When In6TeS2Se3 (P3m1) is calculated with PET-OMat-S+D3(BJ) (machine-learned potential), the modulus of rigidity (Hill average) is 14.90 GPa, the Young's modulus E in the Hill approximation is 37.98 GPa, the C11 is 63.69 GPa, the C12 is 22.12 GPa, the C13 is 14.46 GPa and the C33 is 36.01 GPa.

When NbCr6SnGe5 (P-6m2) is calculated with MACE-MPA-0 (machine-learned potential), the modulus of rigidity (Hill average) is 62.63 GPa, the Young's modulus E in the Hill approximation is 164.8 GPa, the max. Γ phonon freq. (computed cell) is 253.1 1/cm, the ν (Hill average) is 0.316, the longitudinal wave velocity of the polycrystalline aggregate is 5.459 km/s and the S-wave velocity of the polycrystalline material is 2.832 km/s.